crystal; symmetry; method; B_0 [GPa]
Sr8S2Te5Se; Immm; MACE-MPA-0+D3(BJ) (machine-learned potential); 40